DFT results

Compound  Symmetry  Theory  Remark  Highest optical phonon frequency at Γ [cm⁻¹]
TaRuNiCu  Pmmm  PET-OMat-S (machine-learned potential)  without LO-TO splitting  252